With GGA-PBEsol, we obtain for Pd3NiGe2Si2 [Pm, #6] (+2% (001) biaxial strain) an electronic DOS in a window of about ±0.2 eV centered on the Fermi energy of 0.251 states/eV per atom, a strain energy per atom of 7.558 meV atom⁻¹ and a direction-averaged in-plane stress σip (positive for tension) of 4.028 GPa.
Calculations on ordered In2S2.5Se0.5 [C2, #5] with PET-OMAD-S (machine-learned potential) yield a ΔEf of -0.55 eV/atom.
Calculations on RbCdCl3 [P63mc] (on the lattice of RbCdBr3) with rSCAN (remark: doubtful: the cells may differ in a second way, such as a distortion that only some of them made, so their differences needn't come from the stated change) yield a calculated band gap Eg of 4.12 eV.
Calculations on In5N2As3 [C2, #5] with r²SCAN yield a ⟨dNN⟩ (N site, 4-fold coordination) of 2.210 Å.
Calculations on rock-salt PbTe [Fm-3m] with HSE yield a calculated band gap Eg of 1.12 eV. In the lab, it shows a band gap of 0.32 eV (298 K).
With PBE+U, we obtain for Eu3Mg3Sb4 [I-43d, #220] a magnetic moment of 0.00 μ_B/atom.
With WC, we obtain for ordered Sn0.5Si0.5O2 [Cmmm, #65] (uniaxial strain ε = +1.6% along [100]) a calculated minimum direct band gap of 1.936 eV.
With optB88-vdW, we obtain for Y2PN [P4/mmm, #123] an electronic DOS in a window of about ±0.2 eV centered on the Fermi energy of 0.067 states/eV per atom.